Calculated properties

| Formula | Symmetry | System | Method | Theoretical smallest direct gap [eV] |
|---|---|---|---|---|
| copper yttrium telluride CuYTe<sub>2</sub> | #122 | lattice fixed to that of CuInTe<sub>2</sub> | r²SCAN | 1.402 |